DFT results

Q: What does ωB97X-D3(BJ) give for the gas-phase conversion of RuOF4 to RuO(CH3O)F3 via protonolysis by CH3OH with release of HF?
A: The d(Ru–O) of the new bond in the first product is 1.83 Å, the Mayer bond index for the Ru-O bond formed in the first product is 1.01, the Hirshfeld charge of Ru in the first product is 0.95 e, the H-F bond length in the second product (bond formed by the reaction) is 0.93 Å and the Mayer bond order (MBO) of the newly formed H–F bond in the second product is 0.97.